{"formula": "clean (111) surface of copper", "case": "reaction NiCp2 → C10H9Ni* + H* (by C-H scission; NiCp2 = bis(cyclopentadienyl)nickel) at a full inhibitor layer of aniline (bound by aniline → C6H6N* + ½ H2; 5.4 per nm²), less one molecule per cell,, A = 1.48 nm² per cell", "xc": "r2SCAN+rVV10", "Bader charge on the reacting Cu atom in the transition state [e]": 0.14, "Bader charge on the reacting C atom in the transition state [e]": -0.29, "Bader charge on the reacting H atom in the transition state [e]": -0.05}